Simulation summary

Within r²SCAN+rVV10, the (100) surface of La3Sc2AsS6 (Cmc21) is found to have an E_vac − E_VBM (semilocal DFT) of 3.64 eV and a CBM depth below vacuum (semi-local functional) of 2.68 eV.
the BaHf(BO3)2(10-14) surface (R-3) (atoms: as cut) was studied in r²SCAN+rVV10, where its E_vac − E_VBM (semilocal DFT) equals 6.86 eV and its CBM depth below vacuum (semi-local functional) equals 1.48 eV.
Within r2SCAN meta-GGA, the rhombohedral double perovskite Ba2BiSbO6(11-20) surface is found to have an E_vac − E_VBM (semilocal DFT) of 5.16 eV and a CBM depth below vacuum (semi-local functional) of 2.82 eV.
Within r²SCAN+rVV10, the Mg3ZnTe4(110) surface (I-42m) (against: water) is found to have an E_vac − E_VBM (semilocal DFT) of 5.95 eV and a CBM depth below vacuum (semi-local functional) of 3.29 eV.
the TaNbS6(001) surface (P-1) (against: TiO2) was studied in r²SCAN+rVV10, where its E_vac − E_VBM (semilocal DFT) equals 4.94 eV and its CBM depth below vacuum (semi-local functional) equals 4.55 eV.
Within r²SCAN+rVV10, the AlGeH3CO3(0001) surface (R-3) is found to have an E_vac − E_VBM (semilocal DFT) of 6.10 eV and a CBM depth below vacuum (semi-local functional) of 1.19 eV.
Within r²SCAN+rVV10, the Al3SbTe3(100) surface (Pmm2) is found to have an E_vac − E_VBM (semilocal DFT) of 5.19 eV and a CBM depth below vacuum (semi-local functional) of 4.08 eV.
Within r²SCAN+rVV10, the (001) surface of BiV4O8(AsO4)3 (P-4) (remark: the crystal distorts in a learned potential) is found to have an E_vac − E_VBM (semilocal DFT) of 8.88 eV and a CBM depth below vacuum (semi-local functional) of 7.43 eV.
Within r²SCAN+rVV10, the Li2CdSnS4(001) surface (C2/m) (atoms: as cut) is found to have an E_vac − E_VBM (semilocal DFT) of 5.91 eV and a CBM depth below vacuum (semi-local functional) of 3.84 eV.
Within r2SCAN meta-GGA, the (11-20) surface of MgGeO3 (R3c) (against: InP) is found to have an E_vac − E_VBM (semilocal DFT) of 8.19 eV and a CBM depth below vacuum (semi-local functional) of 4.65 eV.
the HfZrO4(11-1) surface (P-1) was studied in r²SCAN+rVV10, where its E_vac − E_VBM (semilocal DFT) equals 7.26 eV and its CBM depth below vacuum (semi-local functional) equals 2.95 eV.
the Na6Mg(SO4)4(001) surface (C2) was studied in r²SCAN+rVV10 (remark: from the mean of two faces 0.8 eV apart; the crystal distorts in a learned potential), where its E_vac − E_VBM (semilocal DFT) equals 7.91 eV and its CBM depth below vacuum (semi-local functional) equals 1.79 eV.
Within r²SCAN+rVV10, the (131) surface of Li3YIn2S6 (C2/m) (atoms: as cut, against: water) is found to have an E_vac − E_VBM (semilocal DFT) of 5.22 eV and a CBM depth below vacuum (semi-local functional) of 2.89 eV.
the In(OH)2F(001) surface (P21) was studied in r²SCAN+rVV10, where its E_vac − E_VBM (semilocal DFT) equals 9.16 eV and its CBM depth below vacuum (semi-local functional) equals 5.90 eV.
Within r²SCAN+rVV10, the Hg(HF2)F·H2O(001) surface (P21/m) is found to have an E_vac − E_VBM (semilocal DFT) of 9.16 eV and a CBM depth below vacuum (semi-local functional) of 6.26 eV.
Within r2SCAN meta-GGA, the Ca3WO6(11-20) surface (R3) (atoms: as cut, against: GaN) is found to have an E_vac − E_VBM (semilocal DFT) of 8.45 eV, a CBM depth below vacuum (semi-local functional) of 4.46 eV, a conduction-band discontinuity ΔEC with respect to GaN (no hybrid-functional correction) of -0.84 eV, a VBO for holes coming from GaN (non-hybrid DFT) of 2.48 eV and a lowest charge injection barrier from GaN with no hybrid-functional correction of -0.84 eV.